DFT results

Calculations on the reaction O-H* + MoOCl4 → O-MoCl4(OH)* on SiOCH model surface of methylated a-SiO2 (2.8 Si-CH3/nm², 1.4 OH/nm²) (cell footprint 1.45 nm²) with r²SCAN+rVV10 (remark: one patch of a glass that a learned potential made; the slab may have a lower form) yield an interatomic distance across the newly formed H–O bond in the relaxed product of 0.97 Å and an interatomic distance across the newly formed Mo–O bond in the relaxed product of 1.85 Å.

Calculations on the reaction O-H* + RuO4 → O* and (RuO4·H)* on amorphous MoO3 with 4.1 × 10¹⁴ OH/cm² (model of Mo native oxide) (cell footprint 1.46 nm²) with r²SCAN+rVV10 (remark: one patch of a glass that a learned potential made) yield an interatomic distance across the newly formed H–O bond in the relaxed product of 0.98 Å.